First-principles data

When Ag₂Sb (No. 166) is calculated with PET-OMAD-S (machine-learned potential) (remark: without LO-TO splitting), the highest zone-center phonon is 152 cm-1.
We ran GGA-PBEsol on BaO₃Sr₂ (No. 164) (uniaxial ε_[0001] = -3%, ε⊥ = 0) (remark: without LO-TO splitting) and found that its highest zone-center phonon is 433 cm-1.
We ran PET-OMat-S (machine-learned potential) on Ag₃Au₂CuSn₂ (No. 6) (remark: without LO-TO splitting) and found that its highest zone-center phonon is 149 cm-1.
We ran PET-MAD-S 1.6 (machine-learned potential) on Hf₂YZr (No. 25) (uniaxial ε_[001] = +3.6%, ε⊥ = 0) (remark: without LO-TO splitting) and found that its highest zone-center phonon is 165 cm-1.